Simulation summary

Formula & Space group & System & Functional & Electronic density of states near the Fermi level (within about 0.4 eV) [states/eV per atom] \\
\hline
Ba6IrPt2 & R-3 & - & vdW-DF-C09 & 0.609 \\
intermetallic BaMgZn$_2$Al$_2$ & P-3m1 & $\mathrm{V_{Al}}^{×}$ defect, periodic cell with 24 atoms & r²SCAN+D3(BJ)+SOC & 0.435 \\
intermetallic Ba$_6$IrPtAu$_2$ & R3 & $\mathrm{Hg_{Au}}$ defect (site 2 of 2), 25% Hg doping & GGA-PBEsol & 0.650 \\
intermetallic Zr$_6$SnBi$_2$ & P31m & - & r²SCAN+SOC & 0.606 \\
intermetallic Sr$_3$Ir$_4$Sn$_4$ & I-42m & $\mathrm{Sn_{Ir}}^{×}$ defect, periodic cell with 33 atoms & r²SCAN+SOC & 0.327 \\
intermetallic WPd$_{12}$In$_3$ & P4/mmm & $\mathrm{In_{Pd}}^{×}$ defect (site 1 of 5), periodic cell with 32 atoms & r²SCAN+rVV10 & 0.492 \\
TaNbC2 & P4/nmm & Mo substituting for Nb, 1 in 8 & r²SCAN & 0.334 \\
intermetallic MgPt$_6$Sn & P4/mmm & $\mathrm{V_{Pt}}^{×}$ defect (next to 2 Mg, 8 Pt and 2 Sn), periodic cell with 32 atoms & r²SCAN+rVV10 & 0.579 \\